crystal  system  functional  remark  result
W substituting for one Ru atom in the first layer of the Ru(0001) surface  -  BEEF-vdW on rescaled rev-vdW-DF2 geometries  the same calculation in rev-vdW-DF2 missed its lab check on pure metals  energy to replace one ruthenium atom with tungsten using the elemental solids as reservoirs -0.06 eV; segregation energy ΔE_seg referenced to a like site 4.2 Å beneath the surface (negative values favour this site) 0.13 eV
F_Mo in MoSi2(10-11) (hexagonal, Si termination, site depth 2.4 Å)  relaxed F position: off-site  RPBE on rescaled rev-vdW-DF2 geometries  the same calculation in rev-vdW-DF2 missed its lab check on pure metals; metastable, as the impurity lies over 1 eV lower away from the site  F_Mo defect formation energy with chemical potentials fixed by gas-phase HF minus ½ H2 for F and the elemental solid for Mo 3.35 eV; segregation energy ΔE_seg referenced to a like site 4.6 Å beneath the surface (negative values favour this site) -0.67 eV
single ruthenium atom substituted into the molybdenum lattice 4.4 Å beneath the (110) face  -  RPBE on rescaled rev-vdW-DF2 geometries  the same calculation in rev-vdW-DF2 missed its lab check on pure metals  energy to replace one molybdenum atom with ruthenium using the elemental solids as reservoirs 0.59 eV
substitutional C at the Si site 5.1 Å below the Si/Ti-terminated Ti5Si3(0001) surface  -  BEEF-vdW on rescaled rev-vdW-DF2 geometries  the same calculation in rev-vdW-DF2 missed its lab check on pure metals  substitution energy E_subst with CH4 gas minus 2 H2 as the C source and solid Si as the Si sink 3.09 eV
single nitrogen atom substituted into the titanium lattice 4.5 Å beneath the (0001) face  relaxed N position: off-site  RPBE on rescaled rev-vdW-DF2 geometries  the same calculation in rev-vdW-DF2 missed its lab check on pure metals; magnetic, but relaxed without spin  substitution energy of N for Ti (N referenced to gas-phase NH3 minus 3/2 H2, Ti to solid Ti) -0.06 eV
substitutional H at the Co site 3.8 Å below the Si-terminated CoSi2(111) surface  H sits at the side of the vacancy, whose formation is included  RPBE on rescaled rev-vdW-DF2 geometries  the same calculation in rev-vdW-DF2 missed its lab check on pure metals; the thin clean slab is slightly more stable with its upper planes slid  substitution energy (H taken from gaseous ½ H2, Co returned to ferromagnetic solid Co) 2.65 eV
single zinc atom substituted into the tungsten lattice 3.1 Å beneath the (100) face  -  BEEF-vdW on rescaled rev-vdW-DF2 geometries  the same calculation in rev-vdW-DF2 missed its lab check on pure metals  energy to replace one tungsten atom with zinc using the elemental solids as reservoirs 1.17 eV; segregation energy ΔE_seg referenced to a like site 4.6 Å beneath the surface (negative values favour this site) -0.32 eV
substitutional N at the Ti site 3.1 Å below the Si/Ti-terminated TiSi(210) surface  axes b < c < a, N relaxes off the site  RPBE on rescaled rev-vdW-DF2 geometries  the same calculation in rev-vdW-DF2 missed its lab check on pure metals  substitution energy of N for Ti (N referenced to gas-phase NH3 minus 3/2 H2, Ti to solid Ti) 3.55 eV; segregation energy ΔE_seg referenced to a like site 5.1 Å beneath the surface (negative values favour this site) -0.68 eV
Mg in place of one Si atom 3.0 Å below the Co/Si-terminated CoSi(100) surface  -  RPBE on rescaled rev-vdW-DF2 geometries  the same calculation in rev-vdW-DF2 missed its lab check on pure metals; the clean slab may be magnetic  energy to replace one silicon atom with magnesium using the elemental solids as reservoirs 1.39 eV
Sn substituting for one Ir atom 2.2 Å beneath the stepped Ir(211) surface  -  r2SCAN+rVV10 on rescaled rev-vdW-DF2 geometries  the same calculation in rev-vdW-DF2 missed its lab check on pure metals  substitution energy referenced to solid α-Sn and solid Ir 0.23 eV; segregation energy ΔE_seg referenced to a like site 4.6 Å beneath the surface (negative values favour this site) -0.45 eV
Pd substituted at the W position in non-crystalline WN  mean value over the sites sampled  PBEsol on r2SCAN geometries  not checked against measurements; a learned potential made the glass  substitution energy with bulk Pd and bulk W as reference states 1.26 eV
single Ag_Si defect 3.0 Å beneath the Si-terminated NiSi2(111) surface  -  r2SCAN+rVV10 on rescaled rev-vdW-DF2 geometries  the same calculation in rev-vdW-DF2 missed its lab check on pure metals  energy to replace one silicon atom with silver using the elemental solids as reservoirs 0.74 eV; segregation energy ΔE_seg referenced to a like site 4.6 Å beneath the surface (negative values favour this site) 0.04 eV
substitutional P at the Al site 2.1 Å below the Al/Co-terminated CoAl(110) surface  -  rev-vdW-DF2  this method missed its lab check on pure metals  substitution energy of P for Al (P referenced to gas-phase PH3 minus 3/2 H2, Al to solid Al) -0.37 eV; segregation energy ΔE_seg referenced to a like site 4.1 Å beneath the surface (negative values favour this site) -0.53 eV
substitutional N at the Ir site 0.8 Å below the Si-terminated IrSi(011) surface  axis convention b < a < c, N relaxes away from the substitutional site  RPBE on rescaled rev-vdW-DF2 geometries  the same calculation in rev-vdW-DF2 missed its lab check on pure metals; run without spin, though it may be magnetic  substitution energy of N for Ir (N referenced to gas-phase NH3 minus 3/2 H2, Ir to solid Ir) 2.85 eV
C in place of one Al atom in the top plane of the Al-terminated Al3Ta(110) surface  C relaxes off the site  RPBE on rescaled rev-vdW-DF2 geometries  the same calculation in rev-vdW-DF2 missed its lab check on pure metals  substitution energy E_subst with CH4 gas minus 2 H2 as the C source and solid Al as the Al sink 3.79 eV; segregation energy ΔE_seg referenced to a like site 5.3 Å beneath the surface (negative values favour this site) -0.31 eV
S in place of one Al atom 5.4 Å below the Al-terminated Al3Ti(110) surface  -  r2SCAN+rVV10 on rescaled rev-vdW-DF2 geometries  the same calculation in rev-vdW-DF2 missed its lab check on pure metals; not fully relaxed  E_sub (S from H2S(g) − H2(g), Al to Al(s)) 0.31 eV
single S-for-Si substitution 3.5 Å beneath the terminating Ni layer of δ-Ni2Si(100)  crystal axes b, a, c in order of increasing length  rev-vdW-DF2  this method missed its lab check on pure metals; the clean slab may be magnetic  E_sub (S from H2S(g) − H2(g), Si to Si(s)) 1.42 eV
Mg substituting for one Pd atom in the first layer of the Pd(111) surface  -  rev-vdW-DF2  this method missed its lab check on pure metals  energy to replace one palladium atom with magnesium using the elemental solids as reservoirs -2.22 eV; segregation energy ΔE_seg referenced to a like site 4.5 Å beneath the surface (negative values favour this site) -0.04 eV
Zn_Ni in FM Ni(111) (site depth 2.0 Å)  -  rev-vdW-DF2  this method missed its lab check on pure metals  Zn-for-Ni substitutional energy E_subst (reference states: pure solid Zn, pure ferromagnetic solid Ni) -0.46 eV; segregation energy ΔE_seg referenced to a like site 4.0 Å beneath the surface (negative values favour this site) -0.07 eV
single Ga_Si defect 1.9 Å beneath the Si-terminated NbSi2(10-12) surface  -  rev-vdW-DF2  this method missed its lab check on pure metals  substitution energy of Ga for Si (Ga referenced to gas-phase GaH3 minus 3/2 H2, Si to solid Si) -0.76 eV; segregation energy ΔE_seg referenced to a like site 4.1 Å beneath the surface (negative values favour this site) 0.20 eV
S_Ru defect 2.2 Å beneath the CsCl-type RuSi(110) surface with mixed Ru/Si termination  -  RPBE on rescaled rev-vdW-DF2 geometries  the same calculation in rev-vdW-DF2 missed its lab check on pure metals; metastable, as the impurity lies over 1 eV lower away from the site  E_sub (S from H2S(g) − H2(g), Ru to Ru(s)) 4.30 eV; segregation energy ΔE_seg referenced to a like site 4.2 Å beneath the surface (negative values favour this site) -0.28 eV
substitutional F at the Ru site 4.3 Å below the Al-terminated RuAl(100) surface  relaxed F position: off-site  BEEF-vdW on rescaled rev-vdW-DF2 geometries  the same calculation in rev-vdW-DF2 missed its lab check on pure metals  F_Ru defect formation energy with chemical potentials fixed by gas-phase HF minus ½ H2 for F and the elemental solid for Ru 2.33 eV
Au substituted at the W position in non-crystalline WN  mean value over the sites sampled  PBEsol on r2SCAN geometries  not checked against measurements; a learned potential made the glass  substitution energy with bulk Au and bulk W as reference states 2.52 eV
In in place of one Al atom in the top plane of the Al-terminated γ-TiAl(110) surface  indices of the four-atom cell  BEEF-vdW on rescaled rev-vdW-DF2 geometries  the same calculation in rev-vdW-DF2 missed its lab check on pure metals  substitution energy of In for Al (In referenced to gas-phase InH3 minus 3/2 H2, Al to solid Al) -2.08 eV; segregation energy ΔE_seg referenced to a like site 5.5 Å beneath the surface (negative values favour this site) -0.87 eV
Ta on W's site in amorphous WN  mean over sites  RPBE on r2SCAN geometries  not checked against measurements; a learned potential made the glass  substitution energy with bulk Ta and bulk W as reference states -1.41 eV
C in place of one Co atom in the top plane of the ferromagnetic Co(0001) surface  relaxed C position: off-site  r2SCAN+rVV10 on rescaled rev-vdW-DF2 geometries  the same calculation in rev-vdW-DF2 missed its lab check on pure metals  energy of substituting carbon from gaseous CH4 less 2 H2 for cobalt, with the removed atom going to ferromagnetic solid cobalt 3.34 eV; segregation energy ΔE_seg referenced to a like site 4.0 Å beneath the surface (negative values favour this site) -0.73 eV
substitutional N at the Si site 3.3 Å below the Ni/Si-terminated NiSi(010) surface  crystal axes b, a, c in order of increasing length  RPBE on rescaled rev-vdW-DF2 geometries  the same calculation in rev-vdW-DF2 missed its lab check on pure metals  substitution energy of N for Si (N referenced to gas-phase NH3 minus 3/2 H2, Si to solid Si) 3.96 eV; segregation energy ΔE_seg referenced to a like site 5.0 Å beneath the surface (negative values favour this site) -0.06 eV
single magnesium atom substituted into the copper lattice 3.6 Å beneath the (100) face  -  r2SCAN+rVV10 on rescaled rev-vdW-DF2 geometries  the same calculation in rev-vdW-DF2 missed its lab check on pure metals  energy to replace one copper atom with magnesium using the elemental solids as reservoirs 0.05 eV; segregation energy ΔE_seg referenced to a like site 5.4 Å beneath the surface (negative values favour this site) -0.01 eV
Sn substituted at the Ru position in non-crystalline Ru50Ta50  mean value over the sites sampled  PBEsol on r2SCAN geometries  not checked against measurements; a learned potential made the glass; only 2 sites gave a value  substitution energy with bulk Sn and bulk Ru as reference states 0.56 eV
substitutional N at the Ta site 3.3 Å below the Si-terminated TaSi2(10-12) surface  relaxed N position: off-site  rev-vdW-DF2  this method missed its lab check on pure metals  substitution energy of N for Ta (N referenced to gas-phase NH3 minus 3/2 H2, Ta to solid Ta) 4.05 eV; segregation energy ΔE_seg referenced to a like site 4.2 Å beneath the surface (negative values favour this site) -0.72 eV
S in place of one Si atom 0.6 Å below the Si-terminated C54-TiSi2(111) surface  axes a < b < c  BEEF-vdW on rescaled rev-vdW-DF2 geometries  the same calculation in rev-vdW-DF2 missed its lab check on pure metals; the clean surface is partly reconstructed  E_sub (S from H2S(g) − H2(g), Si to Si(s)) -1.09 eV; segregation energy ΔE_seg referenced to a like site 4.4 Å beneath the surface (negative values favour this site) -1.35 eV
Br in place of one Rh atom 2.3 Å below the Al/Rh-terminated RhAl(110) surface  -  RPBE on rescaled rev-vdW-DF2 geometries  the same calculation in rev-vdW-DF2 missed its lab check on pure metals; metastable, as the impurity lies over 1 eV lower away from the site  Br_Rh defect formation energy with chemical potentials fixed by gas-phase HBr minus ½ H2 for Br and the elemental solid for Rh 5.37 eV; segregation energy ΔE_seg referenced to a like site 4.3 Å beneath the surface (negative values favour this site) -1.03 eV